With r²SCAN, we obtain for the Si vacancy plus 3 H near the interface of SiO2 on Si(001), structural model 2 (distance from interface 1 into the Si: 2.7 Å) (remark: one site in one model; includes a wider rearrangement of the stack; not checked against measurements) a binding energy (positive if bound) relative to 3 separate atoms of interstitial H 7.0 Å into the Si (Fermi level at the VBM of Si) of 5.04 eV, a binding energy (positive if bound) relative to 3 separate atoms of interstitial H 7.0 Å into the Si (Fermi level at mid-gap of Si) of 6.11 eV and a binding energy (positive if bound) relative to 3 separate atoms of interstitial H 7.0 Å into the Si (Fermi level at the CBM of Si) of 5.59 eV.